According to DFT (PBEsol), BiSbSeTe2 (Cm) has a cell volume per atom of 30.7 Å^3/atom.
According to DFT (PBEsol), lithium substituting for beryllium (Li_Be) in α-quartz beryllium difluoride (16.7% Li doping) has a calculated largest E_g near the Fermi energy of 7.383 eV and a calculated E_LUMO − E_HOMO of 0.000 eV.
At the DFT (LDA) level, CsMgCl3 (P63/mmc) shows a heat of formation of -2.31 eV/atom.
At the revPBE level, carbon substituting for nitrogen (C_N) in w-aluminium nitride (site fraction 1/18) shows a net magnetic moment of the simulation cell (spin only) of 0.999 μ_B and a maximum local spin moment of 0.280 μ_B.
At the DFT (PBE) level, the (11-20) surface of ordered Cs0.5Na0.5F (No. 166) (d_slab = 9.5 Å) shows a calculated smallest direct gap of 4.445 eV.
According to DFT (PBE), a neutral iridium-site vacancy (V_Ir) in SrIrO3 (No. 63) (30-atom cell, chemical potentials of the pure elements) has a formation energy E_f of 2.15 eV.
At the MACE-MPA-0 (machine-learned potential) level, the neutral oxygen interstitial (O_i) in ordered Ge1.5Si1.5N4 (No. 5) (28-atom cell, chemical potentials of the pure elements) shows a formation energy E_f of 1.48 eV.
According to PET-OMat-S (machine-learned potential), zinc-blende magnesium monoxide has a modulus of rigidity (Hill average) of 52.72 GPa, a Young's modulus (Voigt–Reuss–Hill average) of 136.9 GPa, an elastic stiffness c11 of 150.5 GPa, an elastic stiffness c12 of 94.85 GPa and an elastic stiffness c44 of 80.76 GPa. In experiments on MgO (Fm-3m), the shear modulus is 130 GPa. In experiments on MgO (cubic, Fm-3m), the Young's modulus is 320 GPa.